First-principles data

| formula | space group | system | functional | remark | result |
|---|---|---|---|---|---|
| SnZnS2 | Pm | uniaxial [100] strain of +2% | rVV10 | - | strain energy 0.535 meV per atom; applied uniaxial stress (σ > 0 for tension) 0.319 GPa |
| W3MoS8 | P-6m2 | +2.4% biaxial strain in the (0001) plane, other dimensions held | PET-OMat-S+D3(BJ) (machine-learned potential) | - | strain energy 16.86 meV per atom; ⟨σ∥⟩ (tension positive) 6.155 GPa |
| Ga8PAs7 | Cm | +5.4% shear strain between [001] and [010] | MACE-MPA-0 (machine-learned potential) | - | strain energy 8.290 meV per atom; tangential stress 2.097 GPa |
| ordered Ge0.5Si0.5O2 | Cmmm | +3% isotropic strain within the (001) plane | PBE | - | strain energy 16.32 meV per atom; ⟨σ∥⟩ (tension positive) 8.923 GPa |
| SnSi5C6 | P3m1 | -1.5% isotropic strain within the (10-10) plane | GFN1-xTB (tight binding) | - | strain energy 7.275 meV per atom; ⟨σ∥⟩ (tension positive) -6.830 GPa |
| α-lithium aluminate | - | uniaxial [1-100] strain of +2.4% | CHGNet 0.3.0+D3(BJ) (machine-learned potential) | - | strain energy 4.351 meV per atom; applied uniaxial stress (σ > 0 for tension) 7.201 GPa |
| Ga3AlN4 | Cm | -2% biaxial strain in the (010) plane | SevenNet-l3i5 (machine-learned potential) | - | strain energy 9.969 meV per atom; ⟨σ∥⟩ (tension positive) -7.008 GPa |
| Ba2SrTi3O9 | Cmmm | +1% biaxial strain parallel to (001), zero out-of-plane strain | rigid-ion Morse (force field) | - | strain energy 2.752 meV per atom; ⟨σ∥⟩ (tension positive) 3.413 GPa |
| ScInGa2Al2N6 | Cm | +1% biaxial strain in the (100) plane | r2SCAN | - | strain energy 2.196 meV per atom; ⟨σ∥⟩ (tension positive) 3.029 GPa |
| Hf3ZrO8 | Amm2 | +1.6% biaxial strain in the (100) plane, other dimensions held | r2SCAN | doubtful | strain energy 6.471 meV per atom |
| Cs4HfSnCl12 | R-3m | -3% isotropic strain within the (10-10) plane | PBEsol | - | strain energy 4.853 meV per atom; ⟨σ∥⟩ (tension positive) -0.813 GPa |
| Fe3CoPt4Ni4 | Pmm2 | uniaxial [100] strain of +2%, laterally clamped | EAM (force field) | - | strain energy 3.562 meV per atom; applied uniaxial stress (σ > 0 for tension) 4.689 GPa |